Computed values

We ran r2SCAN+rVV10 on Al3NO3 (R-3m, No. 166) and found that its E_f is -2.8 eV/atom.
When Mg4SiGe3N8 (P1, No. 1) is calculated with DFT-r2SCAN, the E_f is -0.9 eV/atom.
When Ni4HgCa (F-43m, No. 216) is calculated with DFT-HSE06 (remark: doubtful: the cells may be in different spin or electronic states, so their differences needn't come from the stated change), the E_f is -0.1 eV/atom.
We ran r2SCAN-L on Mo2NbTaC2 (P3m1, No. 156) (remark: doubtful: it includes the strain energy of another functional's geometry) and found that its E_f is -0.4 eV/atom.
We ran DFT-r2SCAN on AlCo3W2 (Cmmm, No. 65) (remark: doubtful: a missing or small moment may come from starting with too little spin, or none) and found that its E_f is 0.0 eV/atom.
We ran vdW-DF-C09 on ScAl2N3 (Imm2) and found that its E_f is -1.8 eV/atom.
When MnCo2CuN (P4/mmm) is calculated with DFT-r2SCAN, the E_f is -0.1 eV/atom.
When Li2O (Fm-3m) is calculated with RPA@r2SCAN (remark: doubtful: it includes the strain energy of another functional's geometry), the E_f is -2.0 eV/atom. Measurements on it find a formation enthalpy of -142.4 kcal/mol (fluorite type, 298 K).